the aqueous cleavage of the Si-O bond of Si(OH)2-O in the ring Si(OH)2O(SiH2O)4 (a cluster model of SiO2) by two HF (3 more waters included explicitly, 1 mol dm⁻³ etchant with its components already associated, proceeds associatively) was studied in LC-ωPBE-D3(BJ)/SMD//B3LYP-D4 (remark: this method missed its lab check), where its Gibbs energy barrier at 25 °C (largest rise from the reactants or any minimum reached first) equals 53.4 kJ/mol and its log10 of the Eyring rate per bond in s⁻¹ (25 °C, 1 mol/L of preassociated etchant) equals 3.4. monoclinic (P21/c) HfO2 with La on 6.25% of the cation sites and H on 3.12% of the anion sites (stress-free, one quasi-random Hf30La2O62H2 cell) was studied in r²SCAN+rVV10 (remark: not checked against measurements), where its Hill bulk modulus equals 174 GPa and its Hill shear modulus equals 94 GPa.